Computed values

According to rev-vdW-DF2//r²SCAN+rVV10, the reaction MoF6 → MoF5* + F* at a full inhibitor layer of bis(dimethylamino)dimethylsilane (bound by SiMe2(NMe2)2 + H* → SiC4H12N* + C2H7N; 2.1 per nm²) on amorphous SiO2 with 4.1 OH per nm² (1.45 nm² cell) (remark: not checked against measurements; one patch of a glass that a learned potential made; the slab has a lower form) has a transition-state energy relative to the separated reactants of 1.37 eV and a ΔE‡ (from the adsorbed state) of 1.97 eV.